Ga4Se3S (P3m1, No. 156), zinc at the gallium position (Zn_{Ga}) (site 1 of 4), substituted fraction x = 1/16
functional: PBE+D3(BJ)
remark: doubtful: the moment doesn't fit the electron count, so bands are partly filled on this k-mesh
net spin magnetisation per cell: 0.555 Bohr magnetons
maximum local spin moment: 0.027 Bohr magnetons

AlGaN2 (Cm, No. 8), carbon at the nitrogen position (C_{N}) (site 2 of 6), substituted fraction x = 1/12
functional: r²SCAN+D3(BJ)
remark: doubtful: the moment doesn't fit the electron count, so bands are partly filled on this k-mesh
net spin magnetisation per cell: 0.588 Bohr magnetons
maximum local spin moment: 0.158 Bohr magnetons

PtSSe (P3m1), neutral F interstitial, 24-atom cell
functional: r²SCAN+rVV10
remark: doubtful
net spin magnetisation per cell: 0.001 Bohr magnetons
maximum local spin moment: 0.000 Bohr magnetons

NbFeO4 (F222, No. 22), nickel at the iron position (Ni_{Fe}), substituted fraction x = 1/6
functional: PBEsol
net spin magnetisation per cell: 2.001 Bohr magnetons
maximum local spin moment: 3.642 Bohr magnetons

W2S3Se (R3m, No. 160), neutral tungsten-site vacancy (V_{W}) (next to 3 S and 3 Se), 24 atoms/cell
functional: optB88-vdW
remark: doubtful: the moment doesn't fit the electron count, so bands are partly filled on this k-mesh
net spin magnetisation per cell: 1.243 Bohr magnetons
maximum local spin moment: 0.202 Bohr magnetons

ferroelectric LiTaO3 (R3c), neutral Ta vacancy, 40-atom cell
functional: PBEsol
net spin magnetisation per cell: 5 Bohr magnetons
maximum local spin moment: 0.832 Bohr magnetons

monoclinic HfO2 (P21/c), Cu substituting for Hf, 1 in 8
functional: LDA
net spin magnetisation per cell: 0.999 Bohr magnetons
maximum local spin moment: 0.344 Bohr magnetons

Al3GaO6 (R3, No. 146), silicon at the aluminum position (Si_{Al}) (site 1 of 3), 16.7% Si substitution
functional: PBE+D3(BJ)
remark: doubtful
net spin magnetisation per cell: 0.440 Bohr magnetons
maximum local spin moment: 0.078 Bohr magnetons

Zn3MgS4 (P3m1, No. 156), arsenic at the sulfur position (As_{S}) (site 2 of 4), 6.25% As substitution
functional: optB88-vdW
remark: doubtful: the moment doesn't fit the electron count, so bands are partly filled on this k-mesh
net spin magnetisation per cell: 0.561 Bohr magnetons
maximum local spin moment: 0.265 Bohr magnetons

In2MnO4 (I4_1/amd, No. 141), nitrogen at the oxygen position (N_{O}), substituted fraction x = 1/16
functional: r²SCAN+rVV10
net spin magnetisation per cell: 1 Bohr magnetons
maximum local spin moment: 4.072 Bohr magnetons

Al2PAs (P3m1), neutral As vacancy (site 2 of 3), 48-atom cell
functional: r2SCAN
remark: doubtful: the moment doesn't fit the electron count, so bands are partly filled on this k-mesh
net spin magnetisation per cell: 0.778 Bohr magnetons
maximum local spin moment: 0.060 Bohr magnetons

Al5InP6 (P3m1, No. 156), neutral aluminum-site vacancy (V_{Al}) (site 1 of 5), 48 atoms/cell
functional: r2SCAN
remark: doubtful: the moment doesn't fit the electron count, so bands are partly filled on this k-mesh
net spin magnetisation per cell: 1.445 Bohr magnetons
maximum local spin moment: 0.231 Bohr magnetons